Calculated properties

WScN3 [#11] / r2SCAN shifted to the HSE06 gap / threshold energy for direct absorption of 1 per micrometer 2.83 eV / theoretical absorption onset energy minus bandgap 0.23 eV / threshold energy for direct absorption of 10 per micrometer 3.09 eV / coefficient of direct absorption for 589 nm light 0.00 per μm / ideal solar cell efficiency for a 0.5 μm thick absorber with direct absorption only 6.1 %
Mn4YS8 [#166] / r²SCAN / shear elastic modulus 26.5 GPa / E-modulus 67.6 GPa / Poisson's ratio (μ) 0.28 / crystal density 3.44 g cm⁻³ / hydrostatic bulk modulus 49.4 GPa / universal anisotropy index A^U 0.14
Mn8Ta3Hf [#156] / r²SCAN / maximum ρλ over the transport axes 46.2 ×10⁻¹⁶ Ω m² / spin polarization of the current 9 %
ordered HfTa0.5Nb0.5C2 [#10] / r²SCAN / theoretical bandgap 0.00 eV
Y2Pd4AuGe3 [P-4m2] / r²SCAN / optical reflectivity R at 450 nm 44 % / optical reflectivity R at 550 nm 46 % / optical reflectivity R at 633 nm 55 % / optical reflectivity R at 650 nm 59 %
WGaCoO6 [#102] / r2SCAN+U shifted to the HSE06 gap / ordinary index n_o at 589 nm (E ⊥ c) 2.46 / refractive index along the c axis at 589 nm 2.61
Ni4Zn3Al [P4/mmm] / r²SCAN / mean atomic volume 11.6 Å3/atom
GdRbSeS [#160] / r2SCAN+rVV10 / hole effective mass in the ab plane 0.66 m₀ / hole mass parallel to the c-axis 4.5 m₀
CuNiBa2Sb2 [#187] / r2SCAN+rVV10 / CIELAB lightness L* 67 / CIELAB red-green coordinate a* -2 / yellowness (b*) 14 / C* value in CIELAB color space 15
MoGdO4 [#141] / r2SCAN+U / ⟨V_Bader⟩(Gd) 14.1 Å^3 / ⟨V_Bader⟩(Mo) 12.6 Å^3 / ⟨V_Bader⟩(O) 15.5 Å^3
Rh2NbYSb2 [#31] / r²SCAN / shear elastic modulus 60.6 GPa / E-modulus 157 GPa / Poisson's ratio (μ) 0.30 / crystal density 8.24 g cm⁻³ / hydrostatic bulk modulus 129 GPa / universal anisotropy index A^U 0.00
VHf2Sr3O9 [#12] / r2SCAN+U / ⟨V_Bader⟩(Sr) 16.4 Å^3 / ⟨V_Bader⟩(Hf) 9.5 Å^3 / ⟨V_Bader⟩(V) 6.8 Å^3 / ⟨V_Bader⟩(O) 13.4 Å^3
bismuth zinc titanate (Bi2ZnTiO6) [#107] / r²SCAN / Ti 3d electron count per atom (filled states) 2.0 / barycentre of the filled part of the Ti 3d band referenced to the valence band edge E_v -3.53 eV / O 2p electron count per atom (filled states) 5.0 / barycentre of the filled part of the O 2p band referenced to the valence band edge E_v -2.88 eV
Co3Y [#166] / r2SCAN + spin-orbit coupling / MAE per unit volume 1.38 MJ/m³ / E_MAE 0.17 meV per magnetic atom / anisotropy field 4.3 T / hardness parameter κ 1.65 / theoretical limit of the magnetic energy product (BH)_max 127 kJ/m³ / spin part of the magnetisation 0.80 T; vs measured: saturation moment per atom = 0.38 μB (crystalline, average Co moment)
Sr4Ir2In3 [C2/m] / r²SCAN / imaginary part of the interband dielectric function at 3 eV 8.6 / imaginary part of the interband dielectric function at 5 eV 4.1
HfCoAs2 [P4/nmm] / r²SCAN / imaginary part of the interband dielectric function at 0.5 eV 83 / imaginary part of the interband dielectric function at 0.75 eV 51 / imaginary part of the interband dielectric function at 1 eV 35 / imaginary part of the interband dielectric function at 1.25 eV 32 / imaginary part of the interband dielectric function at 1.5 eV 29 / imaginary part of the interband dielectric function at 2 eV 20